Simulation summary

Task: estimate the DD-r2SCANH with spin-orbit coupling result for Cu₃MoAsSe₃ [Pma2, #28].
Answer: theoretical bandgap 1.26 eV

Task: estimate the HSE06 hybrid DFT result for Ag₂BiCuAl₄O₁₂ [Immm, #71].
Answer: theoretical bandgap 2.16 eV

Task: estimate the HSE06 hybrid DFT result for Be₄Si₃C₅ [I4̄m2, #119].
Answer: theoretical bandgap 1.69 eV

Q: What does r2SCAN meta-GGA give for oxammite ((NH₄)₂C₂O₄·H₂O)?
A: The theoretical bandgap is 3.82 eV.

Task: estimate the r2SCAN meta-GGA result for Ge2Ir4O3 [P-1].
Answer: theoretical bandgap 0.00 eV

Task: estimate the r2SCAN0 result for Sr₈Ca₇HgO₁₆ [Fmmm, #69].
Answer: theoretical bandgap 4.31 eV

Q: What does r2SCAN meta-GGA give for MgFe₂Rh₄Hg₂H [I4/mmm, #139]?
A: The theoretical bandgap is 0.00 eV.

Q: What does r2SCAN+rVV10 give for Mg₂Ti₇O₂N₇ [I4/mmm, #139]?
A: The theoretical bandgap is 0.00 eV.

Task: estimate the HSE06 hybrid DFT result for Sc₃MoN₄ [P2/c, #13].
Answer: theoretical bandgap 1.25 eV

Q: What does HSE06 hybrid DFT give for CuCdGaS₃ [I4̄2d, #122]?
A: The theoretical bandgap is 1.85 eV.

Q: What does HSE06 hybrid DFT give for SrCaBN2Cl [P21/m]?
A: The theoretical bandgap is 3.86 eV.

Task: estimate the r2SCAN+rVV10 result for samarium formate (Sm(HCO₂)₃) [R3m, #160] (remark: 4f levels left out).
Answer: theoretical bandgap 4.60 eV

Q: What does HSE06 hybrid DFT give for Rb₂CuP [Cmcm, #63]?
A: The theoretical bandgap is 1.87 eV.

Q: What does HSE06 hybrid DFT give for Na₈SrZnW₂N₈ [C2, #5]?
A: The theoretical bandgap is 2.63 eV.

Q: What does HSE06 hybrid DFT give for B₂SO₆ [P2₁/c, #14]?
A: The theoretical bandgap is 8.52 eV.

Q: What does optB86b-vdW give for CuAu₇(SeO₃)₈ [P1̄, #2]?
A: The theoretical bandgap is 0.19 eV.